1. initially bare hexagonal La2O3(0001), after adsorbing 5.8 HF per nm², 1.20 nm² cell: r²SCAN+rVV10 (remark: a rebuilt layer, which a real surface needn't reach; from a provisional projection) average ICOHP per intact O–La backbond prior to modification, for raised surface O coordinated to 1 added H -1.93 eV, mean ICOHP per surviving O–La back bond on the modified surface (lifted surface O bonded to 1 of the added H atoms) -2.38 eV